First-principles data

| Formula | Symmetry | Case | Theory | Result |
|---|---|---|---|---|
| TiMo₃Se₂Te₆ | P3m1 | +1% uniaxial strain along [1-100] | rVV10 | min. optical phonon freq. at Γ (imag. as negative) 13.18 cm-1 |
| BeZn2CdSeTe3 | Pm | - | GGA-PBEsol | min. optical phonon freq. at Γ (imag. as negative) 35.36 cm-1 |
| ordered Sc₀.₅In₀.₂₅Al₀.₂₅N | Pm | +2% uniaxial strain along [010], other dimensions held | r²SCAN | min. optical phonon freq. at Γ (imag. as negative) 122.6 cm-1; average high-frequency dielectric constant 5.932; static refractive index n(0) averaged over directions 2.436 |
| Ga5As4Sb | R3m | - | GGA-PBEsol | min. optical phonon freq. at Γ (imag. as negative) 37.19 cm-1 |
| Rh₆Al₂B | Fm-3m | - | PET-MAD-S 1.6 (machine-learned potential) | min. optical phonon freq. at Γ (imag. as negative) 35.50 cm-1 |
| 3R-tantalum disulfide | R3m | - | r2SCAN+D3(BJ) | min. optical phonon freq. at Γ (imag. as negative) 232.4 cm-1 |
| SrAg₅ | F-43m | at 0.5 GPa | HSE06 | min. optical phonon freq. at Γ (imag. as negative) 49.96 cm-1 |
| Y2Se3 | P21/m | - | PET-OMAD-S (machine-learned potential) | min. optical phonon freq. at Γ (imag. as negative) 50.05 cm-1 |